{"formula": "amorphous mixed oxide of indium, gallium and zinc in the atomic proportions 1:3:2", "case": "16 O atoms (those within 4 Å of the defect) at an O vacancy holding one H (charge -1; as H on metal; the missing O was bonded to 1 In, 1 Ga and 1 Zn; nearest metals Zn at 1.5 Å, Ga at 1.6 Å, In at 2.4 Å, Ga at 3.1 Å and Zn at 3.3 Å)", "xc": "r²SCAN", "remark": "not checked against measurements; a learned potential made the glass; the structure isn't a minimum in HSE06; metals trap two of the electrons, and in HSE06 such forms are almost never as stable as charge +1; without the cell's charged background, about 0.2 eV higher per unit of positive charge", "average initial-state O 1s core-level binding energy shift relative to the same atoms in the defect-free structure [eV]": -0.07}
{"formula": "amorphous mixed oxide of indium, gallium and zinc in the atomic proportions 1:4:1", "case": "13 non-hydroxyl O atoms (those within 4 Å of the defect) at interstitial H (charge +1; as a hydroxyl; nearest metals In at 2.4 Å, Ga at 2.5 Å, Ga at 2.6 Å, Ga at 2.8 Å and Ga at 3.0 Å)", "xc": "r²SCAN", "remark": "not checked against measurements; a learned potential made the glass; without the cell's charged background, about 0.2 eV higher per unit of positive charge", "average initial-state O 1s core-level binding energy shift relative to the same atoms in the defect-free structure [eV]": 0.17}
{"formula": "amorphous mixed oxide of indium, gallium and zinc in the atomic proportions 1:2:1", "case": "14 O atoms (those within 4 Å of the defect) at interstitial H (charge -1; as H on metal; nearest metals Ga at 1.6 Å, Zn at 2.1 Å, Ga at 2.7 Å, Ga at 3.1 Å and Ga at 3.2 Å)", "xc": "r²SCAN", "remark": "not checked against measurements; a learned potential made the glass; usually not the lowest form at this charge; includes a lasting rearrangement of the glass; without the cell's charged background, about 0.2 eV higher per unit of positive charge", "average initial-state O 1s core-level binding energy shift relative to the same atoms in the defect-free structure [eV]": -0.04}
{"formula": "amorphous mixed oxide of indium, gallium and zinc in the atomic proportions 2:1:1", "case": "11 O atoms (those within 4 Å of the defect) at an O vacancy holding one H (charge +1; as H on metal; the missing O was bonded to 1 In and 2 Ga; nearest metals Ga at 1.8 Å, In at 2.0 Å, Ga at 2.7 Å, Zn at 3.2 Å and In at 3.3 Å)", "xc": "r²SCAN", "remark": "not checked against measurements; a learned potential made the glass; without the cell's charged background, about 0.2 eV higher per unit of positive charge", "average initial-state O 1s core-level binding energy shift relative to the same atoms in the defect-free structure [eV]": 0.02}
{"formula": "amorphous ternary oxide containing gallium and zinc in a mole ratio of 1 to 1", "case": "12 O atoms (those within 4 Å of the defect) at interstitial H (charge -1; as H on metal; nearest metals Zn at 1.7 Å, Zn at 1.9 Å, Ga at 2.4 Å, Ga at 3.2 Å and Zn at 3.3 Å)", "xc": "r²SCAN", "remark": "not checked against measurements; a learned potential made the glass; usually not the lowest form at this charge; without the cell's charged background, about 0.2 eV higher per unit of positive charge", "average initial-state O 1s core-level binding energy shift relative to the same atoms in the defect-free structure [eV]": -0.07}
{"formula": "amorphous mixed oxide of indium, gallium and zinc in the atomic proportions 3:1:2", "case": "13 O atoms (those within 4 Å of the defect) at interstitial H (charge -1; as H on metal; nearest metals In at 1.8 Å, In at 2.1 Å, Zn at 2.6 Å, Ga at 3.1 Å and In at 3.2 Å)", "xc": "r²SCAN", "remark": "not checked against measurements; a learned potential made the glass; usually not the lowest form at this charge; without the cell's charged background, about 0.2 eV higher per unit of positive charge", "average initial-state O 1s core-level binding energy shift relative to the same atoms in the defect-free structure [eV]": -0.01}
{"formula": "amorphous InGaZnO4 quenched at 270 K/ps", "case": "15 O atoms (those within 4 Å of the defect) at an O vacancy holding one H (charge +1; as H on metal; the missing O was bonded to 1 In and 3 Zn; nearest metals Zn at 1.9 Å, Zn at 1.9 Å, Zn at 2.3 Å, In at 2.4 Å and Ga at 3.6 Å)", "xc": "r²SCAN", "remark": "not checked against measurements; a learned potential made the glass; without the cell's charged background, about 0.2 eV higher per unit of positive charge", "average initial-state O 1s core-level binding energy shift relative to the same atoms in the defect-free structure [eV]": 0.20}
{"formula": "W(001)/orthorhombic Hf0.5Zr0.5O2/W(001) stack", "case": "model's 10 O atoms bonded to two Zr and one W in the orthorhombic Hf0.5Zr0.5O2 in a stack", "xc": "PBEsol on r2SCAN geometries", "remark": "atoms' shifts narrowly missed their lab check; one small model of the interface; the shift's zero is unsure by a few tenths of an eV", "mean initial-state O 1s binding-energy shift (relative to the mean line 3 to 5.5 Å from the metal in the orthorhombic Hf0.5Zr0.5O2) [eV]": 0.10, "lowest initial-state O 1s binding-energy shift (relative to the mean line 3 to 5.5 Å from the metal in the orthorhombic Hf0.5Zr0.5O2) [eV]": -0.04, "highest initial-state O 1s binding-energy shift (relative to the mean line 3 to 5.5 Å from the metal in the orthorhombic Hf0.5Zr0.5O2) [eV]": 0.35}
{"formula": "amorphous ternary oxide containing indium and gallium in a mole ratio of 1 to 1", "case": "13 non-hydroxyl O atoms (those within 4 Å of the defect) at interstitial H (charge +1; as a hydroxyl; nearest metals In at 2.6 Å, In at 2.7 Å, Ga at 2.8 Å, In at 2.8 Å and Ga at 2.9 Å)", "xc": "r²SCAN", "remark": "not checked against measurements; a learned potential made the glass; without the cell's charged background, about 0.2 eV higher per unit of positive charge", "average initial-state O 1s core-level binding energy shift relative to the same atoms in the defect-free structure [eV]": 0.16}
{"formula": "amorphous ZrO2 film with TiN(001) top and bottom electrodes and 5.2 × 10¹⁴ cm⁻² of extra oxygen", "case": "model's 44 O atoms bonded to three Zr in the amorphous ZrO2 in a stack", "xc": "PBEsol on r2SCAN geometries", "remark": "atoms' shifts narrowly missed their lab check; one small model of the interface; the shift's zero is unsure by a few tenths of an eV", "mean O 1s binding energy shift in the initial-state approximation, relative to the average binding energy in amorphous ZrO2 at 3–5.5 Å from the metal [eV]": -0.10, "lowest O 1s binding energy shift without final-state screening, with zero at the mean line in amorphous ZrO2 at a distance of 3 to 5.5 Å from the metal [eV]": -0.50, "maximum O 1s initial-state CLS with respect to the average line position 3–5.5 Å from the metal in a-ZrO2 [eV]": 0.22}
{"formula": "amorphous ternary oxide containing indium and zinc in a mole ratio of 1 to 2", "case": "11 non-hydroxyl O atoms (those within 4 Å of the defect) at interstitial H (charge +1; as a hydroxyl; nearest metals Zn at 2.3 Å, In at 2.6 Å, In at 2.8 Å, In at 2.9 Å and Zn at 3.2 Å)", "xc": "r²SCAN", "remark": "not checked against measurements; a learned potential made the glass; without the cell's charged background, about 0.2 eV higher per unit of positive charge", "average initial-state O 1s core-level binding energy shift relative to the same atoms in the defect-free structure [eV]": 0.16}
{"formula": "amorphous mixed oxide of indium, gallium and zinc in the atomic proportions 2:2:1", "case": "98 O atoms, pristine structure from quench run 7", "xc": "r²SCAN", "remark": "not checked against measurements; a learned potential made the glass", "average initial-state O 1s binding energy shift of the 6 atoms coordinated by 1 In, 1 Ga and 1 Zn relative to the overall O average [eV]": -0.38, "average initial-state O 1s binding energy shift of the 4 atoms coordinated by 1 In, 1 Ga and 2 Zn relative to the overall O average [eV]": 0.22}